{"compound": "TaWMo2S8", "space_group": "P3m1", "system": "+1% biaxial strain in the (0001) plane", "method": "rVV10", "lowest ω_opt(Γ) (< 0 if imaginary) [cm^-1]": 16.35}